Simulation summary

Cs2MnO3 (P21/m) / r2SCAN+U / ρ_calc 4.36 g/cm^3
VSiF₆ (P3̄1c) / r2SCAN+U / ρ_calc 3.63 g/cm^3 / formation energy ΔEcp relative to the most competing phases 8 meV/atom
Ti₂HgCBi₂ (P6₃/mmc) / DFT-r2SCAN / ρ_calc 9.36 g/cm^3 / formation energy ΔEcp relative to the most competing phases 10 meV/atom / E_coh per atom 4.11 eV/atom / DOS at the Fermi level 0.37 per eV per atom
Ba2Pb (Pnma) / r2SCAN+rVV10 / ρ_calc 6.06 g/cm^3 / formation energy ΔEcp relative to the most competing phases -92 meV/atom / E_coh per atom 3.27 eV/atom
V₅Si₃O (P6₃/mcm) / DFT-PBE / ρ_calc 5.45 g/cm^3 / formation energy ΔEcp relative to the most competing phases 77 meV/atom / E_coh per atom 5.71 eV/atom / DOS at the Fermi level 0.75 per eV per atom
EuPt₂Cd₂ (I4/mmm) / DFT-r2SCAN / ρ_calc 11.62 g/cm^3 / formation energy ΔEcp relative to the most competing phases 20 meV/atom / E_coh per atom 3.81 eV/atom / DOS at the Fermi level 0.65 per eV per atom
MnSe (P3̄m1) / r2SCAN+rVV10 / ρ_calc 4.78 g/cm^3 / formation energy ΔEcp relative to the most competing phases 73 meV/atom / E_coh per atom 3.94 eV/atom [observed: MnSe (Fm-3m): cohesive energy 680 kJ/mol (heats of formation); MnSe (α, NaCl type, Fm-3m): density 5.47 g/cm³ (X-ray lattice constant)]
CsAgF₅ (P2₁) / DFT-r2SCAN / ρ_calc 4.38 g/cm^3 / E_coh per atom 2.81 eV/atom
LaRh₃B₂ (P6/mmm) / DFT-r2SCAN / ρ_calc 9.52 g/cm^3 / formation energy ΔEcp relative to the most competing phases 21 meV/atom / DOS at the Fermi level 0.48 per eV per atom
CsFeTi₂Te₂ (P4/mmm) / DFT-r2SCAN / ρ_calc 5.12 g/cm^3 / E_coh per atom 3.56 eV/atom / DOS at the Fermi level 0.60 per eV per atom
TlSb₂AsTe₂ (P3̄m1) / r2SCAN+rVV10 / ρ_calc 7.21 g/cm^3 / formation energy ΔEcp relative to the most competing phases 54 meV/atom / E_coh per atom 2.78 eV/atom / DOS at the Fermi level 0.01 per eV per atom
Gd₆PdGa₃ (C2/m) / DFT-r2SCAN / ρ_calc 8.30 g/cm^3 / formation energy ΔEcp relative to the most competing phases 38 meV/atom / E_coh per atom 4.25 eV/atom / DOS at the Fermi level 0.72 per eV per atom
Hf3AlO (Pm-3m) / DFT-PBE / ρ_calc 11.16 g/cm^3 / E_coh per atom 6.15 eV/atom / DOS at the Fermi level 1.07 per eV per atom
(POCl₃)(Cl₂) (Pc) / r2SCAN+D4 / ρ_calc 1.97 g/cm^3 / formation energy ΔEcp relative to the most competing phases 15 meV/atom
NaNi₂TeO₆ (Ama2) / r2SCAN+rVV10 / ρ_calc 4.77 g/cm^3 / formation energy ΔEcp relative to the most competing phases 44 meV/atom / E_coh per atom 4.36 eV/atom
KSnF₅ (C222₁) / DFT-PBE / ρ_calc 3.14 g/cm^3 / E_coh per atom 4.03 eV/atom
Sr₂Lu₂S₅ (C2/m) / r2SCAN+rVV10 / ρ_calc 5.14 g/cm^3 / E_coh per atom 5.52 eV/atom
Mn₂PoTe (P6̄m2) / r2SCAN+rVV10 / ρ_calc 7.36 g/cm^3 / formation energy ΔEcp relative to the most competing phases 3 meV/atom / E_coh per atom 3.38 eV/atom
YbCuPb (P63/mmc) / DFT-r2SCAN / ρ_calc 10.93 g/cm^3 / formation energy ΔEcp relative to the most competing phases 51 meV/atom / E_coh per atom 3.29 eV/atom / DOS at the Fermi level 0.79 per eV per atom
Fe5Co8Al3 (Pm-3m) / DFT-r2SCAN / ρ_calc 7.59 g/cm^3 / formation energy ΔEcp relative to the most competing phases -1 meV/atom / E_coh per atom 4.85 eV/atom / DOS at the Fermi level 0.18 per eV per atom
AlPO₄ (P1̄) / r2SCAN+rVV10 / ρ_calc 2.43 g/cm^3 / formation energy ΔEcp relative to the most competing phases 32 meV/atom / E_coh per atom 5.97 eV/atom [observed: AlPO4 (phase not stated): density 2566 kg/m³ (298 K)]
Bi2NbBr2 (Immm) / DFT-PBE / ρ_calc 6.01 g/cm^3 / formation energy ΔEcp relative to the most competing phases 330 meV/atom / E_coh per atom 3.17 eV/atom / DOS at the Fermi level 0.52 per eV per atom
Na3(HSO4)(SO4)·2H2O (P1) / DFT-r2SCAN / ρ_calc 2.20 g/cm^3 / E_coh per atom 4.01 eV/atom
CuMnVO4 (Cmcm) / r2SCAN+U / ρ_calc 4.79 g/cm^3 / formation energy ΔEcp relative to the most competing phases 24 meV/atom